With mBEEF, we obtain for Nb₂WSi₃Ge₃ (C2) a V/N of 14.6 Å3/atom.

With DFT-PBEsol, we obtain for pyrite-type magnesium dioxide(110) surface (6.8 Å film) a surface energy of 1.82 J/m^2.

Calculations on VPd₂NiGe₂(001) surface (P4̄m2) (19.9 Å film) with DFT-PBEsol yield a DOS near EF (about ±0.2 eV) of 0.856 states/eV per atom, a spin polarization near EF of -4.60 % and a largest local spin magnetic moment μ_spin of 1.370 Bohr magnetons.

Calculations on RbTlCdSe₂(010) surface (C2/m) (4.4 Å film) with DFT-PBEsol yield an ionization energy of 3.98 eV.

With WC, we obtain for AuIn2 (Fm-3m) (remark: doubtful) a DOS near EF (about ±0.4 eV) of 0.311 states/eV per atom.

Calculations on Sc₃Hf₄Zr₄(001) surface (Immm) (17.4 Å film) with DFT (r2SCAN) yield a DOS near EF (about ±0.2 eV) of 1.229 states/eV per atom.

Calculations on PdAgSn₂(112̄0) surface (P3̄m1) (10.4 Å film) with DFT-PBEsol yield a surface energy of 0.95 J/m^2.

Calculations on the (001) surface of Hf2Ti2N3 (C2/m) (10.1 Å film) with optB88-vdW yield a DOS near EF (about ±0.2 eV) of 0.589 states/eV per atom.

With hybrid DFT (HSE06), we obtain for the neutral N vacancy in Nb₃N₂ (R3̄c) (40-atom cell) a DOS near EF (about ±0.4 eV) of 0.340 states/eV per atom.

Calculations on La₃P₂ (R3̄m) with PET-OMAD-S (machine-learned potential) yield a V/N of 30.4 Å3/atom.

Calculations on S substituting for O in ReOCl4 (I4) (1 in 5) with DFT (LDA) (remark: doubtful: the moment doesn't fit the electron count, so bands are partly filled on this k-mesh) yield a total magnetic moment per cell of 4.806 Bohr magnetons and a largest local spin magnetic moment μ_spin of 0.630 Bohr magnetons.

With BEEF-vdW, we obtain for In₃Sn₅ (Pmmm) a DOS near EF (about ±0.4 eV) of 0.508 states/eV per atom.